Calculated properties

1. Al(N(CH3)2)2(N,N'-dimethylacetamidinate) adsorbed on RuAl(110) with mixed Al–Ru termination, Me-amd: N,N'-dimethylacetamidinate: optB88-vdW//rev-vdW-DF2 (remark: the same calculation in rev-vdW-DF2 missed its lab check on binding energies) harmonic free energy of adsorption at 10 Pa (200 °C) -0.81 eV, harmonic free energy of adsorption at 10 Pa (300 °C) -0.42 eV, harmonic free energy of adsorption at 10 Pa (400 °C) -0.03 eV
2. Al(CH3)F2 adsorbed on Rh(100): optB88-vdW//rev-vdW-DF2 (remark: the same calculation in rev-vdW-DF2 missed its lab check on binding energies; some starts fell apart, so it may be short-lived) harmonic free energy of adsorption at 10 Pa (200 °C) -0.08 eV, harmonic free energy of adsorption at 10 Pa (300 °C) 0.17 eV, harmonic free energy of adsorption at 10 Pa (400 °C) 0.41 eV
3. cyclo[CH2CH2CH2CHCH] adsorbed on Al-terminated D0₂₃-ZrAl3(110): r²SCAN+rVV10//rev-vdW-DF2 (remark: the same calculation in rev-vdW-DF2 missed its lab check on binding energies) harmonic free energy of adsorption at 10 Pa (200 °C) 0.33 eV, harmonic free energy of adsorption at 10 Pa (300 °C) 0.60 eV, harmonic free energy of adsorption at 10 Pa (400 °C) 0.87 eV
4. cyclo[C(CH2)CHCHCHCH] adsorbed on Si-terminated ZrSi2(021) (axes c < a < b): r²SCAN+rVV10//rev-vdW-DF2 (remark: the same calculation in rev-vdW-DF2 missed its lab check on binding energies) harmonic free energy of adsorption at 10 Pa (200 °C) -1.25 eV, harmonic free energy of adsorption at 10 Pa (300 °C) -0.97 eV, harmonic free energy of adsorption at 10 Pa (400 °C) -0.69 eV
5. Cu(acac)2 adsorbed on Al/Cu-terminated η2-CuAl(001) (axes b < c < a), acac: acetylacetonate: rev-vdW-DF2 (remark: this method missed its lab check on binding energies) harmonic free energy of adsorption at 10 Pa (200 °C) -3.00 eV, harmonic free energy of adsorption at 10 Pa (300 °C) -2.71 eV, harmonic free energy of adsorption at 10 Pa (400 °C) -2.42 eV
6. AlCl3 adsorbed on Al/Cu-terminated θ-CuAl2(101): RPBE//rev-vdW-DF2 (remark: the same calculation in rev-vdW-DF2 missed its lab check on binding energies) harmonic free energy of adsorption at 10 Pa (200 °C) 0.43 eV, harmonic free energy of adsorption at 10 Pa (300 °C) 0.67 eV, harmonic free energy of adsorption at 10 Pa (400 °C) 0.91 eV
7. HfI3 on Hf/N-terminated HfN(100): optB88-vdW//rev-vdW-DF2 (remark: the same calculation in rev-vdW-DF2 missed its lab check on binding energies) harmonic free energy of adsorption at 10 Pa (200 °C) -3.25 eV, harmonic free energy of adsorption at 10 Pa (300 °C) -2.96 eV, harmonic free energy of adsorption at 10 Pa (400 °C) -2.67 eV
8. Ni(CO)4* on Al-terminated Ni2Al3(10-11): optB88-vdW//rev-vdW-DF2 (remark: the same calculation in rev-vdW-DF2 missed its lab check on binding energies) harmonic free energy of adsorption at 10 Pa (200 °C) -0.89 eV, harmonic free energy of adsorption at 10 Pa (300 °C) -0.58 eV, harmonic free energy of adsorption at 10 Pa (400 °C) -0.27 eV
9. adsorbed SiI3N(CH3)2 on the silicon-terminated (210) surface of HfSi (indexed with b < c < a): r²SCAN+rVV10//rev-vdW-DF2 (remark: the same calculation in rev-vdW-DF2 missed its lab check on binding energies; an adsorbate has partly split; some starts fell apart, so it may be short-lived) harmonic free energy of adsorption at 10 Pa (200 °C) -1.09 eV, harmonic free energy of adsorption at 10 Pa (300 °C) -0.81 eV, harmonic free energy of adsorption at 10 Pa (400 °C) -0.54 eV
10. SiI4 on Co/Si-terminated CoSi2(110): optB88-vdW//rev-vdW-DF2 (remark: the same calculation in rev-vdW-DF2 missed its lab check on binding energies) harmonic free energy of adsorption at 10 Pa (200 °C) -0.01 eV, harmonic free energy of adsorption at 10 Pa (300 °C) 0.24 eV, harmonic free energy of adsorption at 10 Pa (400 °C) 0.50 eV
11. SiBrI3 adsorbate on a Mo/Si-terminated (110) slab of tetragonal MoSi2: optB88-vdW//rev-vdW-DF2 (remark: the same calculation in rev-vdW-DF2 missed its lab check on binding energies) harmonic free energy of adsorption at 10 Pa (200 °C) -1.82 eV, harmonic free energy of adsorption at 10 Pa (300 °C) -1.54 eV, harmonic free energy of adsorption at 10 Pa (400 °C) -1.27 eV
12. [CH3][N]1[SiH]2[N]([CH3])[C]12[CH3] adsorbed on Ni(111): RPBE//rev-vdW-DF2 (remark: the same calculation in rev-vdW-DF2 missed its lab check on binding energies; some starts fell apart, so it may be short-lived) harmonic free energy of adsorption at 10 Pa (200 °C) -1.06 eV, harmonic free energy of adsorption at 10 Pa (300 °C) -0.79 eV, harmonic free energy of adsorption at 10 Pa (400 °C) -0.51 eV
13. MeCpH on Ir(100), MeCpH: 1-methylcyclopentadiene: r²SCAN+rVV10//rev-vdW-DF2 (remark: the same calculation in rev-vdW-DF2 missed its lab check on binding energies) harmonic free energy of adsorption at 10 Pa (200 °C) -2.03 eV, harmonic free energy of adsorption at 10 Pa (300 °C) -1.72 eV, harmonic free energy of adsorption at 10 Pa (400 °C) -1.42 eV
14. SiBr2 adsorbate on a Sc/Si-terminated ScSi(010) slab (bulk axes c < a < b): r²SCAN+rVV10//rev-vdW-DF2 (remark: the same calculation in rev-vdW-DF2 missed its lab check on binding energies) harmonic free energy of adsorption at 10 Pa (200 °C) -2.36 eV, harmonic free energy of adsorption at 10 Pa (300 °C) -2.11 eV, harmonic free energy of adsorption at 10 Pa (400 °C) -1.86 eV